Calculated properties

crystal & space group & system & functional & calculated smallest valence-to-conduction band gap at the same k-point [eV] & strain energy [meV/atom] & mean in-plane normal stress in the tension-positive convention [GPa] \\
\hline
HgCd₃Se₂Te₂ & R3m, #160 & -1% biaxial strain parallel to (101̄0) & HSE06 hybrid DFT & 0.622 & 1.531 & -0.687 \\